DFT results

- La3Au3Al4Ga2 [Cm], +1.8% shear strain between [001] and [010]: PET-OMat-S (machine-learned potential) E_strain 0.586 meV per atom, stress in shear 0.476 GPa
- Al4GaN4As [I-4m2], under uniaxial strain of -1.5% in the [001] direction: PET-MAD-S 1.6 (machine-learned potential) E_strain 1.305 meV per atom, uniaxial stress (tension positive) -2.205 GPa
- Ga3PAsSb [P3m1], under uniaxial strain of +1% in the [0001] direction: PET-MAD-S 1.6 (machine-learned potential) E_strain 0.811 meV per atom, uniaxial stress (tension positive) 1.138 GPa
- Ru3PtAl4 intermetallic [R-3m], +1.5% isotropic strain within the (0001) plane: PBEsol E_strain 7.659 meV per atom, mean in-plane stress σ_∥ (positive = tensile) 6.210 GPa
- ScPt5In2 [I4/mmm], +1.5% biaxial strain in the (001) plane, other dimensions held: PET-OMAD-S (machine-learned potential) E_strain 8.328 meV per atom, mean in-plane stress σ_∥ (positive = tensile) 5.247 GPa
- FePt3 [I4/mmm], -0.75% biaxial strain in the (001) plane: HSE12s (remark: doubtful) E_strain 1.653 meV per atom, mean in-plane stress σ_∥ (positive = tensile) -2.254 GPa
- TaRu2In intermetallic [Fm-3m], +4.5% shear deformation between [110] and [001]: LDA E_strain 12.23 meV per atom, stress in shear 5.758 GPa
- KReBr6 [R-3], -3% biaxial strain in the (0001) plane, other dimensions held: PET-OMat-S (machine-learned potential) E_strain 4.122 meV per atom, mean in-plane stress σ_∥ (positive = tensile) -0.689 GPa
- Ti5Pb intermetallic [Cmmm], +1% isotropic strain within the (001) plane: EAM (force field) (remark: doubtful: it relaxed to a cell whose proportions differ from the given one's by over 8%) E_strain 0.861 meV per atom, mean in-plane stress σ_∥ (positive = tensile) 0.640 GPa
- ordered Sn0.5Si0.375Ge0.125 [P3m1], -1.5% isotropic strain within the (0001) plane: r2SCAN E_strain 6.121 meV per atom, mean in-plane stress σ_∥ (positive = tensile) -2.365 GPa
- TaAsP [P2/c], under uniaxial strain of +1.6% in the [010] direction: PBEsol E_strain 2.829 meV per atom, uniaxial stress (tension positive) 3.602 GPa
- Sb2AsTe [C2/m], +1.5% shear deformation between [010] and [100]: CHGNet 0.3.0 (machine-learned potential) (remark: doubtful) E_strain -14.04 meV per atom, stress in shear 0.009 GPa